Simulation summary

compound; space group; case; method; quadrupole coupling eQVzz/h of ⁶⁹Ga [MHz]; net spin on the atom (in its Voronoi cell) [electrons]
wurtzite gallium nitride; P6_3mc; gold at an interstitial site, charge +2, spin 1/2, about Cs symmetry, nucleus: Ga with 4 N at 1.94 to 1.96 Å, 3.24 Å from the atom with the most spin; DD-PBE0 on HSE06 geometries; 2.82; -0.001